We ran B2GP-PLYP-D3(BJ)//ωB97X-D3(BJ) on the gas-phase dissociative ionization e⁻ + SiMe2(OtBu) → SiMe2 + OtBu⁺ (rearranged) + 2 e⁻ (remark: not checked against measurements) and found that its minimum energy thermochemically required for the reaction at 0 K is 9.72 eV.

We ran LAK on r2SCAN geometries on an O atom (bonded to 2 In, 1 Ga and 1 Zn at 1.85 to 2.32 Å) in reduced-density amorphous InGaZnO4 (ρ = 5.53 g cm⁻³) (defect-free, melt-quenched sample 5) (remark: such values missed their lab check; a learned potential made the glass; the sign means little, as η is near 1) and found that its oxygen-17 quadrupolar coupling C_Q is 2.23 MHz.

When Mo in hcp Ru at the symmetric tilt grain boundary with boundary plane (11-24) and rotation axis [1-100] (1 solute atom per 0.65 nm²) is calculated with r2SCAN meta-GGA (remark: only its sign was checked against measurements; the host has moments that may be an artifact), the Rice-Wang change in work of separation per solute atom, solute at its most stable site on either fracture surface (negative if embrittling) is -0.07 eV and the Δ(2γ_int), solute at its most stable site on either fracture surface is -0.02 J m-2.

We ran harmonic transition-state theory on r2SCAN+rVV10//rev-vdW-DF2 on the reaction Ti(CH3CH(CH3)O)3(CH3C(CH3)O)* → Ti(CH3CH(CH3)O)3* + CH3C(CH3)O* on Si-terminated C49-TiSi2(021) (axes a < c < b) (remark: the same calculation in rev-vdW-DF2 missed its lab check on barriers; the barrier may be too low, as DFT didn't follow the whole path) and found that its decadic logarithm of the forward rate coefficient in s⁻¹ at 200 °C is -3.8, its decadic logarithm of the forward rate coefficient in s⁻¹ at 300 °C is -1.1 and its decadic logarithm of the forward rate coefficient in s⁻¹ at 400 °C is 0.8.

When a Hf atom (bonded to 4 O, and to O of the surface) of intact adsorbed Hf(OEt)4 on hydroxylated α-Al2O3(0001) surface with 15.3 bridging OH groups per nm² (adsorbed at an areal density of 0.73/nm²) is calculated with r2SCAN+rVV10, the length of the shortest hafnium–oxygen bond is 1.93 Å, the length of the longest hafnium–oxygen bond is 2.00 Å, the Hf–O bond length to the surface is 2.28 Å and the height above the topmost non-hydrogen atom of the adsorbate-free surface is 2.5 Å.

We ran HSE06-D3//r2SCAN+rVV10 on hexafluoroacetylacetone (enol) adsorbed on Si0.5Ge0.5(100)-(2×1), with one Cl on each dimer atom (coverage 0.82 × 10¹⁴ cm⁻², molecular state) (remark: not checked against measurements; one random arrangement of the alloy) and found that its energy of adsorption, negative when adsorption is favorable is -0.37 eV.

When the dissociative (e,2e) reaction of gas-phase VI leading to I⁺ and atomic V is calculated with PBE0-D3(BJ)//ωB97X-D3(BJ) (remark: not checked against measurements; includes a large, rough spin-orbit shift; a ground state's spin is unsure), the minimum energy thermochemically required for the reaction at 0 K is 13.78 eV.

When Hf at a substitutional site in diamond-cubic germanium (q = 0, Hf displaced into an interstitial–vacancy-like geometry, n_def = 1 × 10²⁰ cm⁻³) is calculated with r2SCAN + T-matrix and Boltzmann transport (remark: this method missed its lab check; rough, as its electronic state depends on the k-points), the relative reduction in κ_ph (300 K) is 72 % and the excess thermal resistivity at room temperature is 42 m K/kW.